First-principles data

| compound | space group | case | theory | result |
|---|---|---|---|---|
| Ga<sub>2</sub>HgS<sub>2</sub>Se<sub>2</sub> | C2, no. 5 | - | PET-OMat-S (machine-learned potential) | bulk modulus 34 GPa |
| AgAuZr<sub>2</sub> | Pmm2, no. 25 | constrained to the Zr<sub>2</sub>AuZn lattice | DFT (r2SCAN) | phonon-limited resistivity at 300 K 51.4 μΩ cm |
| ScCuZn2 | Fm-3m | - | r2SCAN+SOC | energy of formation -0.28 eV/atom |
| cubic NbScPb<sub>2</sub>O<sub>6</sub> | - | - | DFT (r2SCAN) | volume 13.4 Å³/atom |